First-principles data

r²SCAN+rVV10 predicts that ordered HfTe0.25Se1.75 in P3m1 has an atomic volume of 26.1 Å³ per atom.
DFT-r2SCAN predicts that orthorhombic perovskite gadolinium orthogallate has an atomic volume of 11.3 Å³ per atom.
r²SCAN+U gives KMn2(PO4)3 in P213 an atomic volume of 12.2 Å³ per atom.
DFT-r2SCAN predicts that Ti4WC4N in P63/mmc has an atomic volume of 10.0 Å³ per atom.